trigonal GaIn2NSb2 (No. 156); MACE-MPA-0 (machine-learned potential); heat of formation: 0.16 eV per atom
tetragonal AlAuTa2 (No. 123); rSCAN; heat of formation: -0.20 eV per atom
monoclinic Ag2IrRuLa4 (No. 6); HSE06 hybrid DFT; heat of formation: -0.47 eV per atom
tetragonal Mn2OSe (No. 122); DFT-LDA (remark: not the ground state; doubtful: it includes the strain energy of another functional's geometry); heat of formation: -0.41 eV per atom
trigonal ordered Rb0.5K0.5Se0.5S0.5 (No. 156); DFT (PBEsol); heat of formation: -0.92 eV per atom
Ta2WSiC4 (P3m1); RPA@r²SCAN; heat of formation: 0.18 eV per atom
tetragonal Lu2Ba2O5 (No. 123); DFT (PBEsol); heat of formation: -3.13 eV per atom
orthorhombic SnInAgHf (No. 47); HSE06 hybrid DFT (remark: doubtful: it includes the strain energy of another functional's geometry); heat of formation: -0.15 eV per atom